Within rev-vdW-DF2, an ordered monolayer of the carboxylic acid C13H10O2 (R-COOH → RCOO* + H*, R = biphenyl-4-yl, H* on a surface anion) on clean rutile TiO2 (110) surface (remark: this kind of calculation missed its lab check; sensitive to the slab's thickness; at one density or more, not every molecule is bonded to the surface; at one density or more, protons moved, so the layer isn't quite the equation's product) is found to have a surface coverage that minimizes the energy per molecule (out of 2.61, 3.49 and 5.23) of 2.61 molecules/nm².
An ordered monolayer of the phosphonic acid C18H39O3P (R-PO(OH)2 → RPO3H* + H*, R = octadecyl, H* on a surface anion) on clean β-Ga2O3(010) was studied in optB88-vdW on rev-vdW-DF2 geometries (remark: this kind of calculation missed its lab check; at one density or more, protons moved, so the layer isn't quite the equation's product; at one density or more, includes a rearrangement of the surface), where its surface coverage that minimizes the energy per molecule (out of 1.46, 2.91 and 4.37) equals 1.46 molecules/nm².
An ordered monolayer of the alkyne C20H38 (R-C≡CH → RCC* + ½ H2, R = octadecyl) on bare Ir(111) was studied in BEEF-vdW on rev-vdW-DF2 geometries (remark: this kind of calculation missed its lab check), where its surface coverage that minimizes the energy per molecule (out of 3.93, 4.49 and 5.24) equals 3.93 molecules/nm².
An ordered monolayer of the silanetriol C4H12O3Si (O-H* + R-Si(OH)3 → O-Si(OH)2R* + H2O, R = butyl) on hydroxylated monoclinic HfO2(-111), with 2.3 terminal OH and 2.3 bridging OH per nm² was studied in BEEF-vdW on rev-vdW-DF2 geometries (remark: this kind of calculation missed its lab check; the silanes aren't cross-linked; at one density or more, protons moved, so the layer isn't quite the equation's product; at one density or more, includes a rearrangement of the surface), where its most favorable packing density by energy per molecule (2.29 or 4.58) equals 2.29 molecules/nm².
An ordered monolayer of the carboxylic acid C9H18O2 (R-COOH → RCOO* + H*, R = octyl, H* on a surface anion) on bare tetragonal SrTiO3(001), TiO2-ended was studied in rev-vdW-DF2 (remark: this kind of calculation missed its lab check), where its most favorable packing density by energy per molecule (3.3 or 4.95) equals 3.30 molecules/nm².
An ordered monolayer of the carboxylic acid C13H26O2 (R-COOH → RCOO* + ½ H2, R = dodecyl) on clean β-Mo2N(001) was studied in rev-vdW-DF2 (remark: this kind of calculation missed its lab check; r2SCAN+rVV10's magnetism here may be an artefact), where its most favorable packing density by energy per molecule (3.69 or 5.54) equals 5.54 molecules/nm².
An ordered monolayer of the amine C10H6F17N (R-NH2 → RNH2*, R = 1H,1H,2H,2H-perfluorodecyl) on unfunctionalized MgO(100) was studied in optB88-vdW on rev-vdW-DF2 geometries (remark: this kind of calculation missed its lab check), where its surface coverage that minimizes the energy per molecule (out of 2.84, 3.25 and 3.79) equals 2.84 molecules/nm².
An ordered monolayer of the amine C4H11N (R-NH2 → RNH2*, R = butyl) on Al2O3(1-102) (α phase, clean surface) was studied in rev-vdW-DF2 (remark: this kind of calculation missed its lab check), where its most favorable packing density by energy per molecule (2.74 or 4.11) equals 2.74 molecules/nm².
An ordered monolayer of the phosphonic acid C6H7O3P (R-PO(OH)2 → RPO3H* + H*, R = phenyl, H* on a surface anion) on clean wurtzite ZnO(10-10) slab was studied in optB88-vdW on rev-vdW-DF2 geometries (remark: this kind of calculation missed its lab check; at one density or more, protons moved, so the layer isn't quite the equation's product), where its surface coverage that minimizes the energy per molecule (out of 2.39, 2.98 and 3.98) equals 2.39 molecules/nm².
Within rev-vdW-DF2, an ordered monolayer of the carboxylic acid C12H24O3 (R-COOH → RCOO* + ½ H2, R = 11-hydroxyundecyl) on bare Rh(111) (remark: this kind of calculation missed its lab check) is found to have a surface coverage that minimizes the energy per molecule (out of 4.02, 4.6 and 5.36) of 4.02 molecules/nm².
Within optB88-vdW on rev-vdW-DF2 geometries, an ordered monolayer of the carboxylic acid C7HF5O2 (R-COOH → RCOO* + ½ H2, R = pentafluorophenyl) on adsorbate-free Au(111) surface (remark: this kind of calculation missed its lab check; without the herringbone reconstruction) is found to have a surface coverage that minimizes the energy per molecule (out of 2.75, 3.43 and 3.92) of 3.92 molecules/nm².
Within BEEF-vdW on rev-vdW-DF2 geometries, an ordered monolayer of the thiol C6H6S (R-SH → RS* + ½ H2, R = phenyl) on adsorbate-free Al(111) surface (remark: this kind of calculation missed its lab check) is found to have a surface coverage that minimizes the energy per molecule (out of 3.63, 4.15 and 4.84) of 3.63 molecules/nm².
An ordered monolayer of the amine C6H7N (R-NH2 → RNH2*, R = phenyl) on adsorbate-free Pt(111) surface was studied in rev-vdW-DF2 (remark: this kind of calculation missed its lab check; at one density or more, not every molecule is bonded to the surface), where its surface coverage that minimizes the energy per molecule (out of 3.75, 4.28 and 5) equals 3.75 molecules/nm².
An ordered monolayer of the sulfonic acid C6H6O3S (R-SO3H → RSO3* + ½ H2, R = phenyl) on unfunctionalized NiAl(110) was studied in r2SCAN+rVV10 on rev-vdW-DF2 geometries (remark: this kind of calculation missed its lab check), where its most favorable packing density by energy per molecule (3.46 or 4.33) equals 3.46 molecules/nm².
Within BEEF-vdW on rev-vdW-DF2 geometries, an ordered monolayer of the thiol C4H10S (R-SH → RS* + ½ H2, R = butyl) on adsorbate-free Ru(10-10) surface (remark: this kind of calculation missed its lab check) is found to have a most favorable packing density by energy per molecule (3.49 or 4.36) of 4.36 molecules/nm².
Within BEEF-vdW on rev-vdW-DF2 geometries, an ordered monolayer of C6H6O (R-OH → RO* + H*, R = phenyl, H* on a surface anion) on bare (001) surface of the monoclinic polymorph of WO3 (remark: this kind of calculation missed its lab check; at one density or more, protons moved, so the layer isn't quite the equation's product) is found to have a most favorable packing density by energy per molecule (1.84 or 3.69) of 3.69 molecules/nm².